amorphous InGaZnO4 (cooled at 3 K/ps), O atom (neighbours Ga at 1.82 Å (which has 4 O), Zn at 2.04 Å (4 O), In at 2.15 Å (5 O); 4.0 Å from the defect) at an O vacancy (charge 0; the missing O was bonded to 2 In and 1 Zn; nearest metals Zn at 1.6 Å, In at 1.9 Å, In at 1.9 Å, Ga at 3.3 Å and Zn at 3.6 Å), 1 eV broadening, energy scale calibrated to ZnO's measured peak | LAK with a full core hole on r2SCAN geometries (remark: such values missed their lab check; a learned potential made the glass) | O K-edge onset energy (σ = 0.25 Mb): 531.98 eV | center of mass of the O K-edge XAS spectrum between 528 and 548 eV: 538.34 eV | X-ray energy at which the O K-edge absorption has its only peak: 535.2 eV
amorphous In-Zn oxide (In:Zn = 1:2), O atom (neighbours In at 2.06 Å (which has 5 O), In at 2.08 Å (4 O), In at 2.09 Å (5 O)), defect-free, quenched sample 2, 1 eV broadening, energy scale calibrated to ZnO's measured peak | LAK with a full core hole on r2SCAN geometries (remark: such values missed their lab check; a learned potential made the glass) | O K-edge onset energy (σ = 0.25 Mb): 531.54 eV | center of mass of the O K-edge XAS spectrum between 528 and 548 eV: 538.16 eV | energy position of peak 1 of 3 in the O K-edge X-ray absorption near-edge structure: 533.2 eV | E_peak (O K-edge XAS, 2nd of 3 peaks): 537.1 eV | O K-edge photoabsorption peak location (no. 3 of 3): 544.7 eV
amorphous InGaZnO_x (In/Ga/Zn molar ratio 2/3/1), O atom (neighbours Ga at 1.94 Å (which has 5 O), Zn at 1.99 Å (4 O), In at 2.15 Å (6 O)), pristine, quenched model 5, 1 eV broadening, energies calibrated against the measured ZnO peak | r2SCAN with half a core hole (remark: such values missed their lab check; a learned potential made the glass) | O K-edge onset energy (σ = 0.25 Mb): 531.27 eV | center of mass of the O K-edge XAS spectrum between 528 and 548 eV: 538.87 eV | energy position of peak 1 of 5 in the O K-edge X-ray absorption near-edge structure: 534.1 eV | E_peak (O K-edge XAS, 2nd of 5 peaks): 538.2 eV | O K-edge photoabsorption peak location (no. 3 of 5): 540.1 eV | O K-edge XANES peak energy (peak 4 of 5): 541.8 eV
amorphous ternary oxide containing indium and zinc in a mole ratio of 2 to 1, O atom (neighbours Zn at 2.03 Å (which has 4 O), In at 2.14 Å (5 O), In at 2.25 Å (6 O), In at 2.29 Å (6 O); 2.67 Å from the defect) at an O vacancy (charge 0; the missing O was bonded to 3 In and 1 Zn; nearest metals In at 1.7 Å, In at 2.2 Å, Zn at 2.3 Å, In at 2.7 Å and Zn at 3.4 Å), spectral broadening 1 eV, measured ZnO peak used as the energy calibration standard | r2SCAN with a full core hole (remark: such values missed their lab check; a learned potential made the glass; it may ionize in a larger cell) | O K-edge onset energy (σ = 0.25 Mb): 531.65 eV | center of mass of the O K-edge XAS spectrum between 528 and 548 eV: 538.04 eV | energy position of peak 1 of 2 in the O K-edge X-ray absorption near-edge structure: 533.4 eV | E_peak (O K-edge XAS, 2nd of 2 peaks): 537.7 eV
Ga2O3 with an amorphous structure, O atom (of those within 4 Å) whose 1s level changes most at an O vacancy (charge 0) | r2SCAN with a full core hole (remark: such values missed their lab check; a learned potential made the glass; some sites include a lasting rearrangement of the glass) | arithmetic mean of the oxygen K-edge onsets of 33 sites (defined at 0.25 Mb, 1 eV spectral broadening, energy axis calibrated with the measured ZnO peak): 532.54 eV | O K-edge onset (σ = 0.25 Mb, 1 eV broadening, calibrated to expt. ZnO peak, min. of 33 sites): 531.52 eV | O K-edge onset (σ = 0.25 Mb, 1 eV broadening, calibrated to expt. ZnO peak, max. of 33 sites): 533.29 eV | 1σ width of the distribution of O K-edge absorption onset energies over 33 sites: 0.44 eV | arithmetic mean of the oxygen K-edge onsets of the 28 sites whose bonding environment is 3 Ga (defined at 0.25 Mb, 1 eV spectral broadening, energy axis calibrated with the measured ZnO peak): 532.60 eV
amorphous ternary oxide containing gallium and zinc in a mole ratio of 5 to 1, mean spectrum of 8 random O atoms, pristine, quenched model 2, 1 eV broadening, energies calibrated against the measured ZnO peak | r2SCAN with a full core hole (remark: such values missed their lab check; a learned potential made the glass) | O K-edge onset energy (σ = 0.25 Mb): 532.69 eV | center of mass of the O K-edge XAS spectrum between 528 and 548 eV: 538.85 eV | X-ray energy at which the O K-edge absorption has its only peak: 534.7 eV
amorphous InGaZnO_x (In/Ga/Zn molar ratio 2/1/1), O atom (neighbours Ga at 1.86 Å (which has 4 O), In at 2.10 Å (5 O), Zn at 2.12 Å (4 O), In at 2.53 Å (6 O)), pristine, quenched model 6, 1 eV broadening, energies calibrated against the measured ZnO peak | LAK with a full core hole on r2SCAN geometries (remark: such values missed their lab check; a learned potential made the glass) | O K-edge onset energy (σ = 0.25 Mb): 531.64 eV | center of mass of the O K-edge XAS spectrum between 528 and 548 eV: 538.63 eV | energy position of peak 1 of 4 in the O K-edge X-ray absorption near-edge structure: 533.8 eV | E_peak (O K-edge XAS, 2nd of 4 peaks): 535.8 eV | O K-edge photoabsorption peak location (no. 3 of 4): 538.5 eV | O K-edge XANES peak energy (peak 4 of 4): 543.5 eV
amorphous InGaZnO_x (In/Ga/Zn molar ratio 1/3/2), O atom (neighbours Ga at 1.81 Å (which has 4 O), Zn at 1.89 Å (4 O), In at 2.17 Å (5 O)), pristine, quenched model 7, 1 eV broadening, energies calibrated against the measured ZnO peak | LAK with a full core hole on r2SCAN geometries (remark: such values missed their lab check; a learned potential made the glass) | O K-edge onset energy (σ = 0.25 Mb): 531.73 eV | center of mass of the O K-edge XAS spectrum between 528 and 548 eV: 538.38 eV | energy position of peak 1 of 2 in the O K-edge X-ray absorption near-edge structure: 537.3 eV | E_peak (O K-edge XAS, 2nd of 2 peaks): 543.0 eV
amorphous ternary oxide containing indium and zinc in a mole ratio of 1 to 3, O atom (neighbours Zn at 2.01 Å (which has 4 O), Zn at 2.05 Å (4 O), Zn at 2.06 Å (4 O), In at 2.18 Å (5 O)), pristine, quenched model 5, 1 eV broadening, energies calibrated against the measured ZnO peak | LAK with a full core hole on r2SCAN geometries (remark: such values missed their lab check; a learned potential made the glass) | O K-edge onset energy (σ = 0.25 Mb): 531.50 eV | center of mass of the O K-edge XAS spectrum between 528 and 548 eV: 538.42 eV | energy position of peak 1 of 3 in the O K-edge X-ray absorption near-edge structure: 533.5 eV | E_peak (O K-edge XAS, 2nd of 3 peaks): 538.9 eV | O K-edge photoabsorption peak location (no. 3 of 3): 544.1 eV
amorphous InGaZnO_x (In/Ga/Zn molar ratio 1/4/1), O atom (neighbours Ga at 1.85 Å (which has 4 O), Ga at 1.91 Å (5 O), Ga at 2.05 Å (5 O); 2.34 Å from the defect) at an O vacancy (charge +2; the missing O was bonded to 1 In and 2 Ga; nearest metals Ga at 2.1 Å, Ga at 2.3 Å, Ga at 2.5 Å, In at 2.9 Å and Ga at 2.9 Å), spectral broadening 1 eV, measured ZnO peak used as the energy calibration standard | LAK with a full core hole on r2SCAN geometries (remark: such values missed their lab check; a learned potential made the glass) | O K-edge onset energy (σ = 0.25 Mb): 532.25 eV | center of mass of the O K-edge XAS spectrum between 528 and 548 eV: 538.76 eV | energy position of peak 1 of 3 in the O K-edge X-ray absorption near-edge structure: 534.2 eV | E_peak (O K-edge XAS, 2nd of 3 peaks): 538.1 eV | O K-edge photoabsorption peak location (no. 3 of 3): 540.4 eV
amorphous InGaZnO_x (In/Ga/Zn molar ratio 5/1/6), O atom (of a hydroxyl; neighbours In at 2.24 Å (which has 6 O), In at 2.28 Å (6 O), In at 2.34 Å (6 O); H at 0.996 Å; 1.0 Å from the defect) at interstitial H (charge +1; as a hydroxyl; nearest metals Zn at 2.4 Å, In at 2.5 Å, In at 2.6 Å, In at 2.7 Å and In at 3.0 Å), spectral broadening 1 eV, measured ZnO peak used as the energy calibration standard | LAK with a full core hole on r2SCAN geometries (remark: such values missed their lab check; a learned potential made the glass; the structure isn't a minimum in HSE06) | O K-edge onset energy (σ = 0.25 Mb): 533.43 eV | center of mass of the O K-edge XAS spectrum between 528 and 548 eV: 539.30 eV | energy position of peak 1 of 2 in the O K-edge X-ray absorption near-edge structure: 535.2 eV | E_peak (O K-edge XAS, 2nd of 2 peaks): 539.1 eV
amorphous In-Ga-Zn oxide (In:Ga:Zn = 1:1:2), O atom (neighbours Zn at 1.96 Å (which has 4 O), Zn at 1.98 Å (4 O), Zn at 2.01 Å (4 O), In at 2.20 Å (6 O); 2.57 Å from the defect) at an O vacancy (charge 0; the missing O was bonded to 1 Ga and 3 Zn; nearest metals Ga at 1.4 Å, Zn at 1.7 Å, Zn at 2.0 Å, Zn at 2.2 Å and In at 2.9 Å), 1 eV broadening, energy scale calibrated to ZnO's measured peak | LAK with a full core hole on r2SCAN geometries (remark: such values missed their lab check; a learned potential made the glass) | O K-edge onset energy (σ = 0.25 Mb): 531.73 eV | center of mass of the O K-edge XAS spectrum between 528 and 548 eV: 538.89 eV | energy position of peak 1 of 4 in the O K-edge X-ray absorption near-edge structure: 533.6 eV | E_peak (O K-edge XAS, 2nd of 4 peaks): 537.4 eV | O K-edge photoabsorption peak location (no. 3 of 4): 541.7 eV | O K-edge XANES peak energy (peak 4 of 4): 543.5 eV
amorphous In-Ga-Zn oxide (In:Ga:Zn = 5:1:3), O atom (neighbours Zn at 1.90 Å (which has 4 O), In at 2.07 Å (5 O), In at 2.11 Å (5 O); 2.89 Å from the defect) at an O vacancy (charge +2; the missing O was bonded to 3 In and 1 Zn; nearest metals Zn at 2.1 Å, In at 2.5 Å, In at 2.6 Å, In at 2.8 Å and Zn at 3.1 Å), 1 eV broadening, energy scale calibrated to ZnO's measured peak | r2SCAN with a full core hole (remark: such values missed their lab check; a learned potential made the glass; includes a lasting rearrangement of the glass) | O K-edge onset energy (σ = 0.25 Mb): 531.07 eV | center of mass of the O K-edge XAS spectrum between 528 and 548 eV: 538.58 eV | energy position of peak 1 of 6 in the O K-edge X-ray absorption near-edge structure: 532.4 eV | E_peak (O K-edge XAS, 2nd of 6 peaks): 535.0 eV | O K-edge photoabsorption peak location (no. 3 of 6): 537.3 eV | O K-edge XANES peak energy (peak 4 of 6): 538.9 eV
amorphous ternary oxide containing gallium and zinc in a mole ratio of 1 to 5, O atom (neighbours Zn at 1.88 Å (which has 3 O), Zn at 1.96 Å (4 O), Zn at 2.00 Å (4 O), Zn at 2.08 Å (4 O)), pristine, quenched model 4, 1 eV broadening, energies calibrated against the measured ZnO peak | r2SCAN with half a core hole (remark: such values missed their lab check; a learned potential made the glass) | O K-edge onset energy (σ = 0.25 Mb): 531.84 eV | center of mass of the O K-edge XAS spectrum between 528 and 548 eV: 538.96 eV | energy position of peak 1 of 3 in the O K-edge X-ray absorption near-edge structure: 534.6 eV | E_peak (O K-edge XAS, 2nd of 3 peaks): 537.5 eV | O K-edge photoabsorption peak location (no. 3 of 3): 541.2 eV
amorphous In-Ga-Zn oxide (In:Ga:Zn = 1:3:6), O atom (neighbours Ga at 1.83 Å (which has 4 O), Zn at 1.85 Å (3 O), Zn at 2.01 Å (4 O); 2.59 Å from the defect) at an O vacancy (charge 0; the missing O was bonded to 2 Ga and 1 Zn; nearest metals Ga at 1.5 Å, Ga at 1.6 Å, Zn at 2.4 Å, Ga at 3.3 Å and Zn at 3.5 Å), 1 eV broadening, energy scale calibrated to ZnO's measured peak | r2SCAN with a full core hole (remark: such values missed their lab check; a learned potential made the glass) | O K-edge onset energy (σ = 0.25 Mb): 531.92 eV | center of mass of the O K-edge XAS spectrum between 528 and 548 eV: 538.80 eV | energy position of peak 1 of 3 in the O K-edge X-ray absorption near-edge structure: 534.7 eV | E_peak (O K-edge XAS, 2nd of 3 peaks): 537.9 eV | O K-edge photoabsorption peak location (no. 3 of 3): 543.8 eV
amorphous In-Ga oxide (In:Ga = 1:2), O atom (neighbours Ga at 1.84 Å (which has 4 O), Ga at 1.84 Å (4 O), Ga at 1.89 Å (5 O)), defect-free, quenched sample 3, 1 eV broadening, energy scale calibrated to ZnO's measured peak | r2SCAN with half a core hole (remark: such values missed their lab check; a learned potential made the glass) | O K-edge onset energy (σ = 0.25 Mb): 533.64 eV | center of mass of the O K-edge XAS spectrum between 528 and 548 eV: 539.48 eV | energy position of peak 1 of 2 in the O K-edge X-ray absorption near-edge structure: 537.4 eV | E_peak (O K-edge XAS, 2nd of 2 peaks): 545.6 eV
amorphous InGaZnO_x (In/Ga/Zn molar ratio 2/1/2), O atom (neighbours Ga at 2.04 Å (which has 5 O), In at 2.21 Å (6 O), In at 2.27 Å (6 O), In at 2.29 Å (6 O)), pristine, quenched model 7, 1 eV broadening, energies calibrated against the measured ZnO peak | LAK with a full core hole on r2SCAN geometries (remark: such values missed their lab check; a learned potential made the glass) | O K-edge onset energy (σ = 0.25 Mb): 531.53 eV | center of mass of the O K-edge XAS spectrum between 528 and 548 eV: 538.25 eV | energy position of peak 1 of 2 in the O K-edge X-ray absorption near-edge structure: 533.9 eV | E_peak (O K-edge XAS, 2nd of 2 peaks): 538.6 eV
amorphous InGaZnO_x (In/Ga/Zn molar ratio 2/1/3), O atom (neighbours Ga at 1.95 Å (which has 5 O), Zn at 2.11 Å (3 O), In at 2.34 Å (5 O), In at 2.36 Å (6 O), In at 2.46 Å (5 O); 2.1 Å from the defect) at an O vacancy (charge 0; the missing O was bonded to 2 In and 1 Zn; nearest metals Zn at 1.3 Å, In at 2.1 Å, In at 2.2 Å, Ga at 2.9 Å and Ga at 3.0 Å), spectral broadening 1 eV, measured ZnO peak used as the energy calibration standard | r2SCAN with a full core hole (remark: such values missed their lab check; a learned potential made the glass) | O K-edge onset energy (σ = 0.25 Mb): 531.54 eV | center of mass of the O K-edge XAS spectrum between 528 and 548 eV: 538.55 eV | energy position of peak 1 of 3 in the O K-edge X-ray absorption near-edge structure: 533.0 eV | E_peak (O K-edge XAS, 2nd of 3 peaks): 538.0 eV | O K-edge photoabsorption peak location (no. 3 of 3): 546.0 eV
amorphous In-Ga-Zn oxide (In:Ga:Zn = 1:2:1), O atom (neighbours Ga at 1.83 Å (which has 4 O), Ga at 1.86 Å (4 O), In at 2.14 Å (6 O)), defect-free, quenched sample 6, 1 eV broadening, energy scale calibrated to ZnO's measured peak | r2SCAN with a full core hole (remark: such values missed their lab check; a learned potential made the glass) | O K-edge onset energy (σ = 0.25 Mb): 532.34 eV | center of mass of the O K-edge XAS spectrum between 528 and 548 eV: 538.80 eV | energy position of peak 1 of 3 in the O K-edge X-ray absorption near-edge structure: 533.9 eV | E_peak (O K-edge XAS, 2nd of 3 peaks): 536.0 eV | O K-edge photoabsorption peak location (no. 3 of 3): 538.4 eV
amorphous ternary oxide containing indium and gallium in a mole ratio of 1 to 5, O atom (neighbours Ga at 1.81 Å (which has 4 O), Ga at 1.82 Å (4 O), In at 2.13 Å (6 O)), pristine, quenched model 4, 1 eV broadening, energies calibrated against the measured ZnO peak | LAK with a full core hole on r2SCAN geometries (remark: such values missed their lab check; a learned potential made the glass) | O K-edge onset energy (σ = 0.25 Mb): 532.87 eV | center of mass of the O K-edge XAS spectrum between 528 and 548 eV: 538.90 eV | energy position of peak 1 of 3 in the O K-edge X-ray absorption near-edge structure: 535.1 eV | E_peak (O K-edge XAS, 2nd of 3 peaks): 538.9 eV | O K-edge photoabsorption peak location (no. 3 of 3): 545.7 eV
amorphous In-Ga oxide (In:Ga = 1:1), O atom (neighbours In at 2.03 Å (which has 5 O), In at 2.04 Å (6 O), In at 2.10 Å (6 O)), defect-free, quenched sample 7, 1 eV broadening, energy scale calibrated to ZnO's measured peak | r2SCAN with half a core hole (remark: such values missed their lab check; a learned potential made the glass) | O K-edge onset energy (σ = 0.25 Mb): 531.63 eV | center of mass of the O K-edge XAS spectrum between 528 and 548 eV: 538.77 eV | energy position of peak 1 of 2 in the O K-edge X-ray absorption near-edge structure: 533.7 eV | E_peak (O K-edge XAS, 2nd of 2 peaks): 539.3 eV
amorphous ternary oxide containing indium and gallium in a mole ratio of 2 to 1, O atom (of a hydroxyl; neighbours Ga at 1.93 Å (which has 5 O), In at 2.21 Å (6 O), Ga at 2.34 Å (5 O); H at 0.983 Å; 0.98 Å from the defect) at interstitial H (charge +1; as a hydroxyl; nearest metals Ga at 2.4 Å, In at 2.6 Å, Ga at 2.8 Å, Ga at 2.9 Å and In at 3.0 Å), spectral broadening 1 eV, measured ZnO peak used as the energy calibration standard | r2SCAN with a full core hole (remark: such values missed their lab check; a learned potential made the glass) | O K-edge onset energy (σ = 0.25 Mb): 533.70 eV | center of mass of the O K-edge XAS spectrum between 528 and 548 eV: 539.60 eV | energy position of peak 1 of 2 in the O K-edge X-ray absorption near-edge structure: 537.3 eV | E_peak (O K-edge XAS, 2nd of 2 peaks): 539.4 eV
amorphous ternary oxide containing indium and gallium in a mole ratio of 3 to 1, O atom (of those within 4 Å) whose 1s level changes most at an O vacancy (charge +2) | LAK with a full core hole on r2SCAN geometries (remark: such values missed their lab check; a learned potential made the glass; some sites aren't minima in HSE06; some sites include a lasting rearrangement of the glass) | arithmetic mean of the oxygen K-edge onsets of 35 sites (defined at 0.25 Mb, 1 eV spectral broadening, energy axis calibrated with the measured ZnO peak): 531.60 eV | O K-edge onset (σ = 0.25 Mb, 1 eV broadening, calibrated to expt. ZnO peak, min. of 35 sites): 530.57 eV | O K-edge onset (σ = 0.25 Mb, 1 eV broadening, calibrated to expt. ZnO peak, max. of 35 sites): 532.54 eV | 1σ width of the distribution of O K-edge absorption onset energies over 35 sites: 0.47 eV | O K-edge absorption onset averaged over the 7 sites bonded to 2 In and 1 Ga (0.25 Mb threshold, 1 eV broadening, calibrated to the measured ZnO peak): 531.71 eV | O K-edge absorption onset averaged over the 6 sites bonded to 2 In and 2 Ga (0.25 Mb threshold, 1 eV broadening, calibrated to the measured ZnO peak): 532.14 eV
amorphous ternary oxide containing gallium and zinc in a mole ratio of 1 to 2, O atom (neighbours Ga at 1.87 Å (which has 4 O), Zn at 1.96 Å (4 O), Zn at 2.03 Å (4 O), Zn at 2.12 Å (4 O); 2.69 Å from the defect) at an O vacancy (charge +2; the missing O was bonded to 1 Ga and 2 Zn; nearest metals Zn at 2.3 Å, Zn at 2.6 Å, Ga at 2.9 Å, Zn at 3.1 Å and Zn at 3.1 Å), spectral broadening 1 eV, measured ZnO peak used as the energy calibration standard | r2SCAN with half a core hole (remark: such values missed their lab check; a learned potential made the glass) | O K-edge onset energy (σ = 0.25 Mb): 532.70 eV | center of mass of the O K-edge XAS spectrum between 528 and 548 eV: 538.82 eV | X-ray energy at which the O K-edge absorption has its only peak: 536.9 eV